DFT results

yttrium gold oxide (YAuO2) (R-3m)
functional: PBEsol
static dielectric constant ε0: 11.9

ordered K0.5Na0.5BaBr3 (R3), (0001) plane strained biaxially by +1.5%
functional: PBEsol
static dielectric constant ε0: 6.4

SiSn (P63mc)
functional: r²SCAN
remark: doubtful
static dielectric constant ε0: 14.5

strontium tin fluoride (SrSnF6) (P312)
functional: r2SCAN+D3(BJ)-ATM
static dielectric constant ε0: 6.2

HP3-silicon disulfide, under +1.12% shear between [110] and [001]
functional: PBEsol
static dielectric constant ε0: 7.9

tantalum bismuth oxide (TaBiO5) (C2/c), constrained to the VBiO5 lattice
functional: PBEsol
remark: doubtful
static dielectric constant ε0: 10.5

MgCdSe2 (Cm)
functional: PBEsol
static dielectric constant ε0: 8.8

hafnium tin lead oxide (Hf2SnPbO8) (C2)
functional: r²SCAN
static dielectric constant ε0: 36.8